{"formula": "CoNiSi2", "sg": "P21", "case": "+2% uniaxial strain along [001]", "xc": "PBE", "volume per atom [Å^3/atom]": 11.2}
{"formula": "LuBiAl2O6", "sg": "#146", "case": "+1.2% (0001) biaxial strain", "xc": "PBE", "effective mass of electrons [m_0]": 0.46}
{"formula": "Ba2TiTaO6", "sg": "#123", "case": "+1% (001) biaxial strain", "xc": "PBEsol", "computed band gap [eV]": 0.00}
{"formula": "W2Ge", "sg": "Ibam", "xc": "PET-OMat-S (machine-learned potential)", "volume per atom [Å^3/atom]": 15.6}
{"formula": "Zr2Mn3Fe9As7", "sg": "#174", "xc": "PBE", "a [angstrom]": 9.377, "unit cell dimension c [angstrom]": 3.716}
{"formula": "Zn4SSe2Te", "sg": "Ama2", "xc": "PBE", "hole eff. mass (directional harmonic avg.) [m_0]": 0.232, "energy difference ΔE with respect to the I-4 ordered configuration [meV per atom]": 3.618}
{"formula": "Sr3CoAlO6", "sg": "#167", "xc": "PBE+U", "formation energy from the elements [eV/atom]": -2.80}
{"formula": "NaYAsBr", "sg": "#123", "case": "-3% (001) biaxial strain", "xc": "optB88-vdW", "remark": "without LO-TO splitting", "maximum zone-center phonon frequency (no LO-TO splitting) [cm-1]": 222}
{"formula": "Co6ZnGeC2", "sg": "#123", "case": "+0.8% (001) biaxial strain", "xc": "PBE", "computed band gap [eV]": 0.00}
{"formula": "InGaAlN3", "sg": "#44", "xc": "PBEsol", "a [angstrom]": 3.256, "cell parameter along the b axis [angstrom]": 3.258, "unit cell dimension c [angstrom]": 13.90, "density [g/cm³]": 5.712, "average nearest-neighbor distance [angstrom]": 1.964}
{"formula": "CsPt2Se3", "sg": "R-3m", "case": "at 4 GPa", "xc": "PBE", "volume per atom [Å^3/atom]": 26.3}
{"formula": "CuTiF6", "sg": "P-1", "xc": "r²SCAN", "computed band gap [eV]": 0.86}
{"formula": "Sr2ZrSnO6", "sg": "P4/m", "case": "+1% biaxial strain in the (110) plane", "xc": "HSE06@PBE", "computed min. direct gap [eV]": 5.585}
{"formula": "AuAlS2", "sg": "#160", "xc": "PET-OMat-S (machine-learned potential)", "remark": "without LO-TO splitting", "maximum zone-center phonon frequency (no LO-TO splitting) [cm-1]": 427}
{"formula": "CaB2SnO6", "sg": "#148", "case": "under 4 GPa pressure", "xc": "PBE", "remark": "doubtful", "hole eff. mass (directional harmonic avg.) [m_0]": 2.547}
{"formula": "MgZn2O3", "sg": "#44", "xc": "rigid-ion Morse (force field)", "volume per atom [Å^3/atom]": 11.8}
{"formula": "PtNiGe", "sg": "Pm", "case": "+0.8% biaxial strain in the (010) plane", "xc": "PBE", "volume per atom [Å^3/atom]": 14.5}
{"formula": "Cs2SeBr6", "sg": "#225", "xc": "PBEsol", "volume per atom [Å^3/atom]": 33.8}
{"formula": "BaNi2GeAs", "sg": "#12", "case": "56% unlike-species pairs, C2/m ordering", "xc": "PET-OMat-S (machine-learned potential)", "volume per atom [Å^3/atom]": 20.4}
{"formula": "CuAlAsBr", "sg": "I212121", "case": "+1.6% biaxial strain in the (001) plane", "xc": "PBE0", "computed band gap [eV]": 2.80}
{"formula": "HgCdSe2", "sg": "P3m1", "case": "on the lattice of HgZnSe2", "xc": "mBJ", "computed band gap [eV]": 0.91}
{"formula": "wurtzite AlN", "case": "+2% uniaxial deformation along [0001]", "xc": "PET-MAD-S 1.6 (machine-learned potential)", "E_strain [meV per atom]": 4.232, "σ (uniaxial, tension positive) [GPa]": 6.593}
{"formula": "HfSnSi2O8", "sg": "#119", "xc": "PBE", "effective mass of electrons [m_0]": 0.43}
{"formula": "D019 Ti3Ga", "case": "-1.5% uniaxial deformation along [11-20]", "xc": "PET-MAD-S 1.6+D3(BJ) (machine-learned potential)", "remark": "without LO-TO splitting", "maximum zone-center phonon frequency (no LO-TO splitting) [cm-1]": 298}
{"formula": "FeGa3", "sg": "#136", "case": "-1.2% (001) biaxial strain", "xc": "r²SCAN", "out-of-plane strain ε⊥ for the (001) orientation [%]": 1.191}
{"formula": "ZrTi3O8", "sg": "#21", "case": "+3% uniaxial deformation along [001]", "xc": "LDA", "effective mass of electrons [m_0]": 0.60}
{"formula": "CuPt-ordered InAlP2", "case": "under 2 GPa pressure", "xc": "HSE06@PBE", "computed min. direct gap [eV]": 2.558, "measured": "Al0.5In0.5P (alloy, F-43m): smallest direct gap 2.61 eV (film, 6e+17 carriers per cm³, p-type cladding layer in laser structure, photoreflectance)"}
{"formula": "NbSiC2", "sg": "P3m1", "case": "P3m1 order with 25% unlike pairs", "xc": "LDA", "DOS within ~0.4 eV of EF [states/eV per atom]": 0.299}
{"formula": "InCuSnBi", "sg": "#156", "xc": "MACE-MPA-0 (machine-learned potential)", "Voigt–Reuss–Hill shear modulus [GPa]": 10.20, "Young's modulus E in the Hill approximation [GPa]": 28.04, "elastic stiffness coefficient c11 [GPa]": 56.57, "elastic stiffness coefficient c12 [GPa]": 29.68, "elastic stiffness coefficient c13 [GPa]": 34.08, "elastic stiffness coefficient c33 [GPa]": 36.19}
{"formula": "SnSi11", "sg": "#21", "case": "+1.5% (001) biaxial strain", "xc": "PBEsol", "DOS within ~0.4 eV of EF [states/eV per atom]": 0.366, "half-trace of the in-plane stress tensor (compression negative) [GPa]": 2.918}
{"formula": "Li8SnO6", "sg": "#185", "xc": "MACE-MPA-0+D3(BJ) (machine-learned potential)", "Voigt–Reuss–Hill shear modulus [GPa]": 44.95, "Young's modulus E in the Hill approximation [GPa]": 114.1, "elastic stiffness coefficient c11 [GPa]": 140.4, "elastic stiffness coefficient c12 [GPa]": 61.98, "elastic stiffness coefficient c13 [GPa]": 51.60, "elastic stiffness coefficient c33 [GPa]": 132.7}
{"formula": "SrSnO3", "sg": "#74", "case": "-0.75% (001) biaxial strain", "xc": "TPSS", "computed band gap [eV]": 1.88, "measured": "SrSnO3 (Pnma): optical gap 3.88 eV (298 K, direct allowed, undoped sample, UV-visible absorption)"}